First-principles data

DFT (PBEsol) predicts that a neutral aluminum-on-carbon antisite defect (next to 6 Ti) in Al2Ti4HfC3 (R-3m) (40-atom cell, from the pure elements) has a formation energy of 5.6 eV.
DFT (r2SCAN) gives Zr6AlAs2 (P-62m) a volume of 20 Å³/atom.
DFT (r2SCAN) predicts that Pb5SSe2Te2(110) (I4mm) (8.8 Å film) has an electron affinity of 3.6 eV.
AM05 gives Hf2MnIr (Fm-3m) (remark: doubtful) a density of states within about 0.4 eV of the Fermi level of 0.396 states/eV per atom.
MACE-MPA-0 (machine-learned potential) gives a neutral Si interstitial in Sn4Ge9Si3 (P1) (32-atom cell, from the pure elements) (remark: doubtful: a label or description may not fit the structure that was computed) a formation energy of 1.7 eV.
MACE-MPA-0 (machine-learned potential) predicts that Bi2Au7CdPd8 (Cm) has a volume of 18 Å³/atom.
DFT (LDA) predicts that Cr2FeSe4(110) (C2/m) (6.8 Å film) (remark: doubtful: it includes the strain energy of another functional's geometry) has a surface energy of 1.0 J/m2.
r²SCAN+D3(BJ)-ATM predicts that Zn4CaSr5 (P4/mmm) has a calculated band gap of 0.0 eV.
DFT (PBEsol) gives TaNb2Ge6 (C222) a bulk modulus of 161 GPa.
PBEsol+DMFT predicts that Cu2PbO3 (Cmmm) has a largest lasting moment of a d shell in the paramagnet of 0.788 μB and a largest instantaneous moment of a d shell of 0.921 μB.
DFT (r2SCAN) gives hexagonal LaH3O3(0001) (5.7 Å film) an electron affinity of 1.0 eV.
r²SCAN+rVV10 predicts that CuNiRu2(110) (P4/mmm) (5.4 Å film) has a work function of 4.9 eV.
DFT (PBEsol) gives lead replacing silver (next to 4 Ag, 5 Co and 3 Cu) in Cu3Ag2Co2 (Cm) (1 in 10) a density of states within about 0.4 eV of the Fermi level of 0.724 states/eV per atom, a spin polarisation near the Fermi level of -55.28 %, a net spin moment of the cell of 15.13 μB and a largest spin moment on one atom of 1.642 μB.
HISS predicts that the (110) surface of In3As2Sb (Cmc21) (13.0 Å film) has a calculated smallest direct gap of 1.452 eV.
DFT (PBEsol) predicts that a neutral Ag vacancy in Au5Ag2 (P-1) (28-atom cell, Ag-rich) has a formation energy of 0.9 eV.
r²SCAN+D3(BJ)-ATM predicts that an isolated sheet of HfLi2Cl6 (R-3) (2 layers) has a calculated band gap of 4.7 eV.